First-principles data

Task: estimate the DD-PBE0 on HSE06 geometries result for a complex of substitutional B on the C site and substitutional Cl on the C site (BC–ClC) in 4H-silicon carbide (4H polytype, charge -1, spin 1/2, on the hexagonal site of C and the quasi-cubic site of C, about C1 symmetry, nucleus: Cl with 3 Si at 2.20 to 2.45 Å, part of the defect, 2.45 Å from the atom with the most spin).
Answer: eQV_zz/h for ³⁵Cl 17.1 MHz and Voronoi spin population of the atom 0.017 electrons